Simulation summary

monoclinic F5NiZn (C2/c, monoclinic) by r²SCAN+U -> electron density of states mass 2.9 m_e, effective density of conduction states at 300 K 1.3e+20 per cm³, distance to the next conduction band of its spin 0.33 eV, hole mass 6.8 m_e, hole density of states mass 11 m_e, effective density of valence states at 300 K 9e+20 per cm³
monoclinic BrF2NaSn (P21/m, monoclinic) by r²SCAN -> electron density of states mass 1.7 m_e, effective density of conduction states at 300 K 5.6e+19 per cm³, distance to the next conduction band 0.25 eV, hole mass 1.5 m_e, hole density of states mass 2.9 m_e, effective density of valence states at 300 K 1.3e+20 per cm³
monoclinic AgC2O6Sc (C2/c, monoclinic) by r²SCAN -> electron density of states mass 2.5 m_e, effective density of conduction states at 300 K 9.7e+19 per cm³, distance to the next conduction band 0.00 eV, hole mass 13 m_e, hole density of states mass 17 m_e, effective density of valence states at 300 K 1.7e+21 per cm³
monoclinic AsGe2P3Zn2 (C2, monoclinic) by r²SCAN -> electron density of states mass 0.94 m_e, effective density of conduction states at 300 K 2.3e+19 per cm³, distance to the next conduction band 0.02 eV, hole mass 0.37 m_e, hole density of states mass 0.50 m_e, effective density of valence states at 300 K 9e+18 per cm³
triclinic C16H14F2N2O2 (P-1, triclinic) by r²SCAN+rVV10 -> electron density of states mass 7.1 m_e, effective density of conduction states at 300 K 4.8e+20 per cm³, distance to the next conduction band 0.07 eV, hole mass 9.0 m_e, hole density of states mass 5.6 m_e, effective density of valence states at 300 K 3.3e+20 per cm³
monoclinic AcLaS4 (Cm, monoclinic) by r²SCAN+rVV10 -> electron density of states mass 1.2 m_e, effective density of conduction states at 300 K 3.4e+19 per cm³, distance to the next conduction band 0.60 eV, hole mass 0.78 m_e, hole density of states mass 1.6 m_e, effective density of valence states at 300 K 4.9e+19 per cm³
monoclinic C10Cl6S2 (Pc, monoclinic) by r²SCAN+rVV10 -> electron density of states mass 5.4 m_e, effective density of conduction states at 300 K 3.2e+20 per cm³, distance to the next conduction band 0.00 eV, hole mass 15 m_e, hole density of states mass 13 m_e, effective density of valence states at 300 K 1.2e+21 per cm³
orthorhombic FO4Rb3 (Immm, orthorhombic) by r²SCAN -> electron density of states mass 4.7 m_e, effective density of conduction states at 300 K 2.5e+20 per cm³, distance to the next conduction band of its spin 0.03 eV, distance to the conduction bottom of the other spin 3.41 eV, hole mass 8.9 m_e, hole density of states mass 5.8 m_e
tetragonal La3N5Se2Ta2 (I4/mmm, tetragonal) by r²SCAN -> electron density of states mass 0.60 m_e, effective density of conduction states at 300 K 1.2e+19 per cm³, distance to the next conduction band 0.19 eV, hole mass 0.43 m_e, hole density of states mass 1.0 m_e, effective density of valence states at 300 K 2.6e+19 per cm³
monoclinic K3Pm2Se6Tb (C2/m, monoclinic) by r²SCAN+rVV10 -> electron density of states mass 1.3 m_e, effective density of conduction states at 300 K 3.9e+19 per cm³, distance to the next conduction band 0.37 eV, hole mass 0.72 m_e, hole density of states mass 1.4 m_e, effective density of valence states at 300 K 4e+19 per cm³
orthorhombic Cl4CsHTl2 (Fmm2, orthorhombic) by r²SCAN+rVV10 -> electron density of states mass 0.96 m_e, effective density of conduction states at 300 K 2.4e+19 per cm³, distance to the next conduction band 0.83 eV, hole mass 0.57 m_e, hole density of states mass 0.74 m_e, effective density of valence states at 300 K 1.6e+19 per cm³
monoclinic CoH6Li3 (C2/m, monoclinic) by r²SCAN -> electron density of states mass 2.2 m_e, effective density of conduction states at 300 K 8.1e+19 per cm³, distance to the next conduction band 1.91 eV, hole mass 27 m_e, distance to the next valence band 0.00 eV
trigonal AcBi2KLi2 (P-3m1, trigonal) by r²SCAN+rVV10 -> electron density of states mass 2.0 m_e, effective density of conduction states at 300 K 6.8e+19 per cm³, distance to the next conduction band 1.29 eV, hole mass 0.43 m_e, hole density of states mass 0.88 m_e, effective density of valence states at 300 K 2.1e+19 per cm³
monoclinic Mn2O7V2 (P21/c, monoclinic) by r²SCAN+U -> electron density of states mass 8.0 m_e, effective density of conduction states at 300 K 5.6e+20 per cm³, distance to the next conduction band of its spin 0.00 eV, hole mass 7.3 m_e, hole density of states mass 5.8 m_e, effective density of valence states at 300 K 3.5e+20 per cm³
6H-perovskite Ba3MgO9Sb2 by r²SCAN -> electron density of states mass 0.42 m_e, effective density of conduction states at 300 K 6.8e+18 per cm³, distance to the next conduction band 0.70 eV, hole mass 2.2 m_e, hole density of states mass 2.0 m_e, effective density of valence states at 300 K 7.3e+19 per cm³
zircon-type O4PaSi by r²SCAN -> electron density of states mass 9.7 m_e, effective density of conduction states at 300 K 7.6e+20 per cm³, distance to the next conduction band of its spin 0.08 eV, hole mass 17 m_e, hole density of states mass 13 m_e, effective density of valence states at 300 K 1.2e+21 per cm³